Computed values

1. Al2O3 on As-terminated In0.5Ga0.5As(001), added F atom (bonded to 1 Al at 1.70 Å; 0.9 Å into the amorphous Al2O3 from the interface) at an As dangling bond (backed by one As, one Ga and one In) with added F (charge -2; at the interface) in a stack: DFT-HSE06 (remark: one small model of the interface; the alloy is an ordered stand-in; the passivant doesn't stay bonded at the defect; the defect has rebonded away from its first site) q_IAO(F) in the ground state -0.60 e